First-principles data

We ran HSE06 hybrid DFT on SrPo (space group Fm-3m) and found that its theoretical Eg is 2.21 eV. When CrCoSi (space group Pnma, No. 62) is calculated with r2SCAN meta-GGA, the electron effective mass along the c axis is 3.1 m_e, the effective electron mass in the b direction is 3.5 m_e and the electron effective mass along a is 7.7 m_e. When Sc6Rh5Ga (space group Immm, No. 71) is calculated with r2SCAN meta-GGA, the principal EFG component Vzz at the Ga site is -0.63 ×10²¹ V/m², the EFG asymmetry (Ga) is 0.86, the Ga quadrupolar coupling magnitude is 2.60 MHz and the highest zero-field quadrupole resonance frequency of the Ga nuclei is 1.45 MHz. When Ni2P2O7 (space group C2/m, No. 12) is calculated with HSE06 hybrid DFT, the theoretical Eg is 5.27 eV. When Ca2Cu4AuGe3 (space group P-4m2, No. 115) is calculated with r2SCAN meta-GGA, the bare plasma frequency ωpl is 5.12 eV, the rms band velocity at the Fermi level is 6.98 ×10⁵ m/s, the ρλ is 13.8 ×10⁻¹⁶ Ω m², the lowest Drude plasma frequency is 3.73 eV, the max. plasma freq. is 5.69 eV and the product of resistivity and electron mean free path along the most favourable axis is 11.5 ×10⁻¹⁶ Ω m². When BaFeNiP2 (space group I-4m2, No. 119) is calculated with r2SCAN meta-GGA (remark: metallic, and in good metals electrons carry most of the heat), the K/μ is 1.64, the longitudinal sound velocity vL is 4.96 km/s, the transverse wave speed cT is 2.88 km/s, the average sound velocity is 3.20 km/s, the Debye temperature θD is 359 K and the minimal lattice thermal conductivity (k_min) is 0.85 W/mK. We ran r2SCAN+U on Mg5MnO6 (space group C2/m, No. 12) and found that its single-crystal elastic constant C44 is 109 GPa, its single-crystal elastic constant C55 is 109 GPa, its single-crystal elastic constant C66 is 124 GPa, its single-crystal elastic constant C15 is 20.9 GPa, its single-crystal elastic constant C25 is -20.4 GPa and its single-crystal elastic constant C35 is -0.3 GPa. We ran r2SCAN meta-GGA on MgSc3Hf2N6 (space group C2/m, No. 12) and found that its ρλ figure of merit along the worst transport axis is 33.7 ×10⁻¹⁶ Ω m².